{"formula": "cubic Sc₂MnGa₆", "sg": "Fm3̄m, cubic", "xc": "DFT (r2SCAN)", "ρ [g/cc]": 6.08, "signed distance to the hull of all other phases (positive above) [meV per atom]": 40, "atomization energy per atom [eV atom⁻¹]": 3.59, "N(EF) [per eV per atom]": 0.26}
{"formula": "tetragonal Rb₃CuO₂", "sg": "P4₂/mnm, tetragonal", "xc": "r2SCAN+rVV10", "ρ [g/cc]": 4.18, "signed distance to the hull of all other phases (positive above) [meV per atom]": 8, "atomization energy per atom [eV atom⁻¹]": 3.22}